DFT-r2SCAN predicts that H_i near the SiO2/4H-SiC interface, polar (0001) and (000-1) faces (1.6 Å into the amorphous SiO2 from interface 1, the Si face, (0001), of 4H-SiC against SiO2, bonded to 1 O at charge +1, bonded to 1 Si at charge -1) (remark: one site in one model; its depth differs with its charge; the same calculation in HSE06 missed its lab check) has a transition level above valence band of 4H-SiC (+1/-1) of 2.05 eV.